Crystal; Symmetry; Case; Functional; Remark; Formation energy [eV]
MoW4NbC6; P-6m2; neutral Mo_W (site 2 of 2), 48-atom cell, from the pure elements; r2SCAN; -; 0.03
PdPt3Ca2Si4; C222; neutral Si_i, 30-atom cell, from the pure elements; r2SCAN; doubtful; 2.25
Si4C3Ge; Pmc2_1; neutral V_Si (next to 3 C), 32-atom cell, from the pure elements; LDA; doubtful: it includes the strain energy of another functional's geometry; 3.76
SnTi3H; Pm-3m; neutral Sn_Ti, 35-atom cell, from the pure elements; PBEsol; -; 0.76
SrLaTi2O6; Pmn21; neutral La-on-Sr antisite, 40-atom cell, from the pure elements; HSE06; doubtful: it includes the strain energy of another functional's geometry; 0.00
Al3InZn4Sr2; P-4m2; neutral V_Al (4-fold site), 30-atom cell, from the pure elements; PBEsol; -; 1.39
Ba2SrPt7B2; C2/m; neutral B vacancy, 36-atom cell, from the pure elements; PBEsol; -; 1.38
BiIrY; P31m; neutral Y_i, 27-atom cell, from the pure elements; r2SCAN; -; 2.15
IrCu2Al9; P4/mmm; neutral Al vacancy (site 1 of 4), 48-atom cell, from the pure elements; r2SCAN+SOC; doubtful: it includes the strain energy of another functional's geometry; 0.45
Ga2PdCaGe; I4mm; neutral Ca_Pd, 25-atom cell, from the pure elements; HSE06; doubtful: it includes the strain energy of another functional's geometry; 3.28
IrRhPd; P-3m1; neutral Ir-on-Pd antisite, 54-atom cell, from the pure elements; PET-OMat-S (machine-learned potential); -; 0.33
TlRuTeO6; P312; neutral Ru_i, 27-atom cell, from the pure elements; r2SCAN; doubtful: it includes the strain energy of another functional's geometry; 1.53
AlGaFe; I4mm; neutral V_Fe, 27-atom cell, from the pure elements; SevenNet-0 (machine-learned potential); -; 0.54
MoTiSe3Te; P3m1; neutral Te_Ti, 24-atom cell, from the pure elements; SOGGA11; doubtful: it includes the strain energy of another functional's geometry; 4.39
FeTi2O5; Cmcm; neutral O vacancy (next to 2 Fe and 2 Ti), 48-atom cell, from the pure elements; r2SCAN; doubtful; 5.45
Hg3Cd5Se6Te2; P1; neutral V_Te (next to 2 Cd and 2 Hg), 32-atom cell, from the pure elements; SevenNet-0 (machine-learned potential); -; 1.46
TaTi2B6; P-31m; neutral H_i, 27-atom cell, from the pure elements; PBEsol; -; 1.77
IrHf6Sb2; P31m; neutral V_Hf (14-fold site), 27-atom cell, from the pure elements; PBEsol; -; 2.82
PdPtFeV; I-4m2; neutral Fe_Pd, 32-atom cell, from the pure elements; PBEsol; doubtful; 0.06
Al5Ir; I4/mcm; neutral Kr_i, 24-atom cell, Ir-rich; r2SCAN-L; doubtful: it includes the strain energy of another functional's geometry; 6.25
PtHf2S4Se2; P3m1; neutral Pt_Hf (next to 6 S), 36-atom cell, from the pure elements; PET-OMat-S+D3(BJ) (machine-learned potential); -; 4.59
HgTl2SiSe4; I-42m; neutral V_Si, 32-atom cell, from the pure elements; SevenNet-l3i5 (machine-learned potential); -; 2.92
SnGe15; Amm2; neutral V_Ge (site 9 of 11), 32-atom cell, Sn-rich; N12; doubtful: it includes the strain energy of another functional's geometry; 2.38
Zr10Si7; P-31m; neutral V_Zr (site 1 of 3), 34-atom cell, Si-rich; BEEF-vdW; doubtful: it includes the strain energy of another functional's geometry; 1.91